Within r2SCAN, Tl₃SbS₃ (R3m, #160) is found to have an electronic part of the relative permittivity at the r²SCAN level of 9.13.
Within r2SCAN, Ag₄(SeO₄)Te (P2₁3, #198) is found to have an electronic part of the relative permittivity at the r²SCAN level of 6.81.
HfSnO4 (P2/c) was studied in r2SCAN, where its electronic part of the relative permittivity at the r²SCAN level equals 4.23.
Ga₅P₃Se₃ (Cc, #9) was studied in r2SCAN, where its electronic part of the relative permittivity at the r²SCAN level equals 8.23.
CuZn₃InS₅ (C222₁, #20) was studied in r2SCAN, where its electronic part of the relative permittivity at the r²SCAN level equals 6.27.
Within r2SCAN, AgGa5S8 (P-42m) is found to have an electronic part of the relative permittivity at the r²SCAN level of 5.62.
Bi₃VO₇ (P1̄, #2) was studied in r2SCAN, where its electronic part of the relative permittivity at the r²SCAN level equals 5.45.
BaCaGa₄O₈ (Imm2, #44) was studied in r2SCAN, where its electronic part of the relative permittivity at the r²SCAN level equals 3.33.
BiScO4 (P2/c) was studied in r2SCAN, where its electronic part of the relative permittivity at the r²SCAN level equals 5.42.
Within r2SCAN, Th2S3-type titanium sesquioxide is found to have an electronic part of the relative permittivity at the r²SCAN level of 16.72. Experiment gives Ti2O3 (R-3c) an electronic permittivity of 31.2 (in the basal plane, IR reflectance oscillator fit).
CaB2C6 (Amm2) was studied in r2SCAN, where its electronic part of the relative permittivity at the r²SCAN level equals 10.94.
Within r2SCAN, 14H-silicon carbide (P3m1, #156) is found to have an electronic part of the relative permittivity at the r²SCAN level of 6.60. In experiments on SiC (phase not stated), the electronic permittivity is 6.65 (298 K).
Within r2SCAN, GaAl2Te3 (C2/m) is found to have an electronic part of the relative permittivity at the r²SCAN level of 6.82.
Within r2SCAN, Mg₄Se₃S (P4̄3m, #215) is found to have an electronic part of the relative permittivity at the r²SCAN level of 4.13.
Within r2SCAN, AgHgSBr (Pmma) is found to have an electronic part of the relative permittivity at the r²SCAN level of 5.46.
Within r2SCAN, TaNbO₄ (C2/m, #12) is found to have an electronic part of the relative permittivity at the r²SCAN level of 8.36.
Within r2SCAN, MgBeSn₂P₄ (I4̄, #82) is found to have an electronic part of the relative permittivity at the r²SCAN level of 9.18.
Sr₂GaNbO₆ (I4/m, #87) was studied in r2SCAN, where its electronic part of the relative permittivity at the r²SCAN level equals 4.39.
Within r2SCAN, orthorhombic potassium thioantimonate is found to have an electronic part of the relative permittivity at the r²SCAN level of 3.59.
Within r2SCAN, Pb₂CdTeO₆ (C2/c, #15) is found to have an electronic part of the relative permittivity at the r²SCAN level of 5.22.
CsSbTeO₆ (Imma, #74) was studied in r2SCAN, where its electronic part of the relative permittivity at the r²SCAN level equals 3.61.
Ag₃PSe₄ (Pmn2₁, #31) was studied in r2SCAN, where its electronic part of the relative permittivity at the r²SCAN level equals 8.19.
Within r2SCAN, Mg₃Ti₂O₇ (Cmc2₁, #36) is found to have an electronic part of the relative permittivity at the r²SCAN level of 4.68.
InAsF₆ (R3̄, #148) was studied in r2SCAN, where its electronic part of the relative permittivity at the r²SCAN level equals 2.68.
NdScCl₃ (C2/m, #12) was studied in r2SCAN, where its electronic part of the relative permittivity at the r²SCAN level equals 7.47.
AgGaSnS₄ (I4̄, #82) was studied in r2SCAN, where its electronic part of the relative permittivity at the r²SCAN level equals 5.99.
Within r2SCAN, Ga₇AlO₁₂ (P1̄, #2) is found to have an electronic part of the relative permittivity at the r²SCAN level of 3.66.
CuCdGaS3 (C2221) was studied in r2SCAN, where its electronic part of the relative permittivity at the r²SCAN level equals 6.90.
SrCa(O₂)₂ (C2, #5) was studied in r2SCAN, where its electronic part of the relative permittivity at the r²SCAN level equals 3.14.
Within r2SCAN, BaSe3 (P-421m) is found to have an electronic part of the relative permittivity at the r²SCAN level of 6.96.
Within r2SCAN, Ca₃Al₃N₅ (P1̄, #2) is found to have an electronic part of the relative permittivity at the r²SCAN level of 4.80.
orthorhombic calcium metatantalate was studied in r2SCAN, where its electronic part of the relative permittivity at the r²SCAN level equals 4.54.